Computed values

Calculations on ordered In0.2Ga0.6Al0.2 (space group C2/m) with DFT-r2SCAN yield an absorption cross section per unit volume of a small sphere in water from 400 to 700 nm of 4.5 μm²/μm³ and an absorption cross section per unit volume of a small sphere in water from 700 to 1350 nm of 1.4 μm²/μm³.

With DFT-r2SCAN, we obtain for TbPtSi (space group Pnma) an absorption cross section per unit volume of a small sphere in water from 400 to 700 nm of 18 μm²/μm³ and an absorption cross section per unit volume of a small sphere in water from 700 to 1350 nm of 7.7 μm²/μm³.